Crystal	Symmetry	System	Theory	Remark	Result
ZrTi3O8	Pm	+2.4% uniaxial strain along [010], other dimensions held	r2SCAN	-	average nearest-neighbour interatomic distance 1.950 Å; shortest Ti nearest-neighbour distance 1.882 Å; maximum first-shell bond length around titanium 2.065 Å
rhombohedral ordered AlSe0.5S0.5	R3m	-	HSE06@PBE	-	theoretical energy gap 2.05 eV
cubic Pd2MnGa	Fm-3m	5 GPa	r2SCAN	-	V/N 14.2 Å^3/atom
orthorhombic Hf3Co2Pt2Si5	Pmm2	-	BEEF-vdW	-	density of states within about 0.4 eV of the Fermi energy 0.481 states/eV per atom
BaSrGeS4	P21/m	-2.4% uniaxial strain along [100]	HSE06	-	theoretical smallest valence-to-conduction band gap at the same k-point 3.767 eV; elastic strain energy 2.012 meV per atom; uniaxial tensile stress (negative in compression) -0.921 GPa
CsVS2O8	C2/m	-	PET-OMat-S (machine-learned potential)	without LO-TO splitting	top zone-centre optical mode 1199 cm^-1
Cd3Mg3SSe5	P3m1	-	vdW-DF-cx	-	E_form -0.97 eV per atom
tetragonal VNbWRu3	P4mm	biaxially strained by +0.8% in the (001) plane	PET-MAD-S 1.6 (machine-learned potential)	-	V/N 14.9 Å^3/atom